Q: What does DD-RSH-CAM give for HfMgDy₂O₆ in P2₁/c (remark: 4f levels left out)?
A: The calculated E_g^dir − E_g (DD-RSH-CAM) is 0.25 eV.

Q: What does DD-RSH-CAM with spin-orbit coupling give for ZnLaAsTe in P3m1?
A: The calculated E_g^dir − E_g (DD-RSH-CAM) is 0.24 eV.

Task: estimate the DD-RSH-CAM with spin-orbit coupling result for MgCd2O3 in Cmc21.
Answer: calculated E_g^dir − E_g (DD-RSH-CAM) 0.00 eV

Task: estimate the DD-RSH-CAM with spin-orbit coupling result for CuAlSi2As4 in I-4.
Answer: calculated E_g^dir − E_g (DD-RSH-CAM) 0.00 eV